Computed values

crystal & case & functional & remark & Si–O distance to the leaving group [Å] & modulus of the imaginary frequency ω$_i$ [cm^-1] \\
\hline
second transition state in the aqueous cleavage of the Si-O bond of Si(OSiH3)2(O⁻)-OSiH3 (a cluster model of SiO2 in an alkali) by HF2⁻ & 3 further explicit waters, etchant at 1 mol/L, associative path; at this point: Si-O breaks & B3LYP-D4/C-PCM & continuum solvation is poor at so high a charge & 2.419 & 161 \\